DFT results

HfZrO4 (Pc), Al on Zr's site next to Al on Zr's site, polar orthorhombic phase, Hf and Zr in alternate (001) planes, charge -1, spin 1/2, about C1 symmetry, nucleus: Al with 5 O at 1.86 to 2.20 Å, part of the defect, 2.74 Å from the atom with the most spin | HSE06 (remark: this charge is never the stable one; the isotropic part lacks core polarization) | ²⁷Al isotropic hyperfine coupling constant: -4.61 MHz | ²⁷Al anisotropic hyperfine constant b (A∥ = a + 2b): 0.60 MHz
alpha-Al2O3 (R-3c), interstitial Mo, charge +2, spin 1, about S6 symmetry, nucleus: Al with 6 O at 1.81 to 2.03 Å, 2.88 Å from the atom with the most spin, mean of 6 alike | PBEsol on HSE06 geometries (remark: the isotropic part lacks core polarization) | ²⁷Al isotropic hyperfine coupling constant: 5.53 MHz | ²⁷Al anisotropic hyperfine constant b (A∥ = a + 2b): 0.75 MHz
wurtzite AlN, defect pair of a Zr substitutional on Al and a Ti substitutional on Al, charge 0, spin 1, about Cs symmetry, nucleus: Al with 4 N at 1.83 to 1.90 Å, 3.23 Å from the atom with the most spin, mean of 2 alike | PBEsol on HSE06 geometries (remark: the ground state is unsure; the isotropic part lacks core polarization) | ²⁷Al isotropic hyperfine coupling constant: 14.9 MHz | ²⁷Al anisotropic hyperfine constant b (A∥ = a + 2b): 1.12 MHz
diamond cubic Si, defect pair of a substitutional Se dopant and a substitutional Al dopant, charge 0, spin 1/2, about C3v symmetry, nucleus: Al with 3 Si at 2.41 Å and 1 Se at 2.55 Å, part of the defect, 4.04 Å from the atom with the most spin | PBEsol on HSE06 geometries (remark: probably depends on the cell's size; the isotropic part lacks core polarization) | ²⁷Al isotropic hyperfine coupling constant: 3.53 MHz | ²⁷Al anisotropic hyperfine constant b (A∥ = a + 2b): 2.09 MHz